{"compound": "F-adsorbed Mo(110) (θ = 10.7 F/nm², initially adsorbate-free surface)", "system": "removal of one surface atom as MoF4(g), cell area 0.84 nm²", "method": "r²SCAN+rVV10", "remark": "not checked against measurements; an upper bound", "removal energy of the most easily removed site found, with surface species providing any ligands [eV]": 6.54}
{"compound": "monolayer Cl-terminated Si(111) (one Cl per top Si atom) after uptake of a further 5.2 Cl atoms per nm²", "system": "removal of one surface atom as SiCl4(g), cell area 1.15 nm²", "method": "RPBE//r²SCAN+rVV10", "remark": "not checked against measurements; a rebuilt layer, which a real surface needn't reach; an upper bound", "removal energy of the most easily removed site found, with surface species providing any ligands [eV]": 0.92}
{"compound": "initially bare MgO(100), after adsorbing 2.8 HCl per nm²", "system": "removal of one surface atom as MgCl2(g), 1.41 nm² cell", "method": "r²SCAN+rVV10", "remark": "not checked against measurements; a rebuilt layer, which a real surface needn't reach; an upper bound", "removal energy of the most easily removed site found, with surface species providing any ligands [eV]": 2.81}
{"compound": "initially clean monoclinic HfO2(-111) with 6.9 HF per nm² adsorbed", "system": "removal of one surface atom as HfF4(g), cell area 1.31 nm²", "method": "HSE06//r²SCAN+rVV10", "remark": "not checked against measurements; a rebuilt layer, which a real surface needn't reach; an upper bound", "removal energy of the most easily removed site found, with surface species providing any ligands [eV]": 5.64}
{"compound": "initially bare Si0.5Ge0.5(100), with buckled dimers (p(2×2)), after adsorbing 8.2 Br per nm²", "system": "removal of one surface atom as GeBr4(g), cell area 1.23 nm²", "method": "HSE06//r²SCAN+rVV10", "remark": "not checked against measurements; a rebuilt layer, which a real surface needn't reach; an upper bound; one random arrangement of the alloy", "removal energy of the most easily removed site found, with surface species providing any ligands [eV]": 2.32}
{"compound": "initially bare m-ZrO2(-111) after substitution of 1.5 O/nm² by 2 Cl per O removed", "system": "removal of one surface atom as ZrCl4(g), cell area 1.33 nm²", "method": "r²SCAN+rVV10", "remark": "not checked against measurements; an upper bound", "removal energy of the most easily removed site found, with surface species providing any ligands [eV]": 8.75}
{"compound": "rearranged form of fluorinated β-Ga2O3(010), with terminal F and bridging F, after adsorbing 5.8 HF per nm²", "system": "removal of one surface atom as H2O(g), 1.37 nm² cell", "method": "rev-vdW-DF2//r²SCAN+rVV10", "remark": "not checked against measurements; a rebuilt layer, which a real surface needn't reach; an upper bound", "removal energy of the most easily removed site found, with surface species providing any ligands [eV]": 1.24}
{"compound": "HF/anatase-TiO2(101) (coverage 2.6 nm⁻², clean starting surface)", "system": "removal of one surface atom as H2O(g), cell area 1.16 nm²", "method": "r²SCAN+rVV10", "remark": "not checked against measurements; an upper bound", "removal energy of the most easily removed site found, with surface species providing any ligands [eV]": 1.34}
{"compound": "slab of AlN(0001) passivated with NH2 on ¾ of its uppermost Al atoms and NH3 on the remaining ¼, at an added HF coverage of 4.0 per nm²", "system": "removal of one surface atom as NH3(g), cell area 1.00 nm²", "method": "r²SCAN+rVV10", "remark": "not checked against measurements; an upper bound; the polar slab has an unscreened field", "removal energy of the most easily removed site found, with surface species providing any ligands [eV]": 0.43}
{"compound": "Cl-adsorbed Cu(110) (θ = 16.7 Cl/nm², initially adsorbate-free surface)", "system": "removal of one surface atom as Cu(g), cell area 0.72 nm²", "method": "rev-vdW-DF2//r²SCAN+rVV10", "remark": "not checked against measurements; a rebuilt layer, which a real surface needn't reach; an upper bound", "removal energy of the most easily removed site found, with surface species providing any ligands [eV]": 3.54}
{"compound": "F-adsorbed Al(111) (θ = 3.6 F/nm², initially adsorbate-free surface)", "system": "removal of one surface atom as AlF3(g), cell area 0.83 nm²", "method": "r²SCAN+rVV10", "remark": "not checked against measurements; a rebuilt layer, which a real surface needn't reach; an upper bound", "removal energy of the most easily removed site found, with surface species providing any ligands [eV]": 1.59}
{"compound": "4H-SiC(0001), with one H on each top Si atom, after adsorbing 2.0 HCl per nm²", "system": "removal of one surface atom as SiH3(g), cell area 0.98 nm²", "method": "HSE06//r²SCAN+rVV10", "remark": "not checked against measurements; a rebuilt layer, which a real surface needn't reach; an upper bound; on the hexagonally stacked one of this polytype's two terraces", "removal energy of the most easily removed site found, with surface species providing any ligands [eV]": 3.05}